With rev-vdW-DF2, we obtain for a single S-for-Zr substitution 1.1 Å under the terminating Si plane of ZrSi2(021) (axes c < a < b, S relaxes off the site) (remark: metastable, as the impurity lies lower away from the site) a vertical offset of S above the highest atoms of the clean substrate of 0.63 Å, an off-center displacement of S of 2.28 Å, a S–Si nearest-neighbour distance of 2.20 Å, a S–Zr nearest-neighbour distance of 2.73 Å, a partial charge on S from Bader analysis of -1.02 e and a maximum atomic displacement d_max in the host of 0.51 Å.